Calculated properties

At the PBEsol level, the (10-12) face of TiVGa (P63/mmc, no. 194) shows a work function φ of 4.2 eV.
At the r2SCAN level, the (102) surface of TiCo2Be (P4/mmm) shows a work function φ of 4.5 eV.
According to r2SCAN, the (0001) face of Fe3GaSb2 (P6/mmm, no. 191) has a work function φ of 4.7 eV.
According to r2SCAN, the (2-1-13) surface of TaMn2Fe6 (R-3) has a work function φ of 4.5 eV.
According to r2SCAN, the (31-2) surface of TcNi2B2 (C2/m) (no spin) has a work function φ of 5.1 eV.
At the r2SCAN+rVV10 level, the (0001) face of CrNb4Se8 (P63/mmc, no. 194) shows a work function φ of 4.4 eV.
At the r2SCAN level, the (001) face of PtTh3H4O4 (P4/mmm, no. 123) shows a work function φ of 4.0 eV.
According to r2SCAN+rVV10, the (10-13) face of SnGeTe3 (P-31m, no. 162) has a work function φ of 5.0 eV.
At the r2SCAN level, the (10-17) surface of Ba4Os3O12 (R-3m) shows a work function φ of 4.6 eV.
According to r2SCAN, the (0001) surface of Nb2B3S (P-3m1) has a work function φ of 5.5 eV.
According to r2SCAN, the (101) surface of V3Mn20C6 (I4/mmm) has a work function φ of 4.1 eV.
According to r2SCAN+rVV10, the (110) face of Sn3Sb2Se3 (Pm-3m, no. 221) has a work function φ of 4.1 eV.
According to r2SCAN, the (210) face of δ-Ni2Si (spin polarisation off) has a work function φ of 5.0 eV. In the lab, Ni2Si (Pnma) shows a work function of 4.94 eV.
According to r2SCAN, the (201) surface of Ti4MnIn3 (P4/mmm) has a work function φ of 4.3 eV.
At the r2SCAN+rVV10 level, the (100) face of Mg2BeB2C3 (Amm2, no. 38) shows a work function φ of 3.4 eV.
At the r2SCAN level, the (001) face of Y9Fe4Ni2 (P-1, no. 2) shows a work function φ of 3.1 eV.
According to r2SCAN, the (110) face of PdTl (P213, no. 198) has a work function φ of 4.1 eV.
At the r2SCAN+rVV10 level, the (110) surface of NaCdBi (F-43m) shows a work function φ of 3.7 eV.
According to r2SCAN, the (110) face of PaFe2Al (Fm-3m, no. 225) has a work function φ of 3.3 eV.
According to r2SCAN, the (211) face of Mn2Be (I4/mcm, no. 140) has a work function φ of 4.3 eV.
According to r2SCAN, the (10-10) face of YMgCu4 (P63mc, no. 186) has a work function φ of 3.4 eV.
According to r2SCAN, the (10-3) face of MgNiTi4N6 (P21/m, no. 11) has a work function φ of 3.6 eV.
At the r2SCAN level, the (110) face of CrGe (P213, no. 198) shows a work function φ of 4.7 eV.
According to r2SCAN, the (0001) face of Hf2Nb2Mn6GaAl (P-3m1, no. 164) has a work function φ of 3.9 eV.
At the r2SCAN level, the (201) face of Zr2Co2In (P4/mbm, no. 127) shows a work function φ of 4.0 eV.
According to LDA, the (02-21) face of FeRh3Bi12 (R-3, no. 148) (spin polarisation off) has a work function φ of 4.2 eV.
At the r2SCAN level, the (301) face of Pa2Se3 (Pnma, no. 62) shows a work function φ of 3.8 eV.
At the r2SCAN level, the (101) face of HfCuSi (Pnma, no. 62) shows a work function φ of 4.6 eV.
According to r2SCAN, the (20-1) face of Fe5Co3Ni2 (P2/m, no. 10) has a work function φ of 4.8 eV.
According to r2SCAN+rVV10, the (112) face of Cr2Mn3 (I4/mmm, no. 139) has a work function φ of 4.2 eV.
At the r2SCAN+D3 level, the (112) face of NbCo2 (I4/mmm, no. 139) shows a work function φ of 3.8 eV.
At the r2SCAN level, the (111) face of Ti2Si (I4/mcm, no. 140) shows a work function φ of 3.9 eV.